Computed values

MgY$_{2}$Pd$_{3}$Al$_{4}$ (space group P$\bar{4}$m2), neutral V$_{Al}$ (site 3 of 3), supercell size: 30 atoms
functional: r²SCAN
density of states within about 0.4 eV of the Fermi energy: 0.554 states/eV per atom

Cr$_{2}$C (space group R$\bar{3}$m)
functional: PBEsol+DMFT
largest lasting magnetic moment of any d shell in the paramagnetic regime: 0.253 μB
instantaneous d-shell moment (maximum over sites): 1.944 μB